Calculated properties

monoclinic CsVSe2 (C2/c) was studied in PET-OMat-S (machine-learned potential), where its frequency of the lowest Γ-point optical mode (negative values denote imaginary frequencies) equals 32.13 cm^-1.